copper(I) vanadate (I-42m) by SCAN+rVV10 (remark: doubtful: it includes the strain energy of another functional's geometry) => E_f -1.40 eV per atom
VAu (R-3m) by PBEsol => E_f 0.16 eV per atom
Ti6CSb (R-3) by SCAN+rVV10 (remark: doubtful: it includes the strain energy of another functional's geometry) => E_f -0.48 eV per atom
HgGaCl4 (P-1) by SevenNet-0+D3(BJ) (machine-learned potential) => E_f -1.10 eV per atom
Sc4IrCo (P4/mmm) by PBEsol => E_f -0.45 eV per atom
FeCo2Ni (I4/mmm) by PBEsol => E_f 0.01 eV per atom
BaYAs (I4/mmm) by HSE06 (remark: doubtful: it includes the strain energy of another functional's geometry) => E_f -1.04 eV per atom
AlB3N4 (Amm2) by MS1 => E_f -0.98 eV per atom